Calculated properties

a-InGaZnO4 (6.9 OH/nm²), band of the bend of OH bonded to Ga and In (mixed with the Mo-O stretch of O bonded to Ga and Mo; the 2nd highest in wavenumber of 3 such; one mode per cell) at the reacting site after the step O-H* + MoO2Cl2 → O-MoO2Cl* + HCl, A_cell = 1.2 nm² by r2SCAN+rVV10 (remark: such values missed their lab check in r2SCAN+rVV10; one small patch, and a learned potential made the glass; the product may have lower forms) -> vibrational frequency in the harmonic approximation 824 cm-1, harmonic frequency of the deuterated isotopologue (D replacing H) 592 cm-1
a parallel bilayer of GaSe-type AlSe on SnS2 in AbC BccB stacking, sites lettered from the bottom, anions in capitals, strained to a common lattice by optB86b-vdW (remark: not checked against measurements) -> VB edge position relative to E_vac on the upper side -5.987 eV, conduction band edge with respect to the vacuum level above the slab -5.342 eV